Simulation summary

Task: estimate the r2SCAN meta-GGA result for SbSc₃Te₂ (No. 12) (C2/m-type ordering).
Answer: volume 25.7 Å³ per atom

Q: What does PET-OMat-S+D3(BJ) (machine-learned potential) give for B2S2O9 (C2)?
A: The volume is 10.9 Å³ per atom.

Task: estimate the r2SCAN meta-GGA result for Hf4AlC2As (P-6m2).
Answer: volume 16.1 Å³ per atom

Q: What does r2SCAN+D3(BJ) give for Cd5Hg3Se6Te2 (R3m)?
A: The volume is 30.1 Å³ per atom.

Task: estimate the r2SCAN meta-GGA result for Au2CuSn (Fm-3m) (at 4 GPa).
Answer: volume 17.1 Å³ per atom

Q: What does DFT (PBEsol) give for CoPdSi₂Zr (No. 5)?
A: The volume is 14.3 Å³ per atom.

Q: What does rev-vdW-DF2 give for SSe (No. 1) (biaxially strained by +2% in the (001) plane) (remark: doubtful: it relaxed to a cell whose proportions differ from the given one's by over 8%)?
A: The volume is 25.0 Å³ per atom.

Task: estimate the SevenNet-l3i5 (machine-learned potential) result for Ga₂N₆Na₃Tl₃ (No. 174).
Answer: volume 16.2 Å³ per atom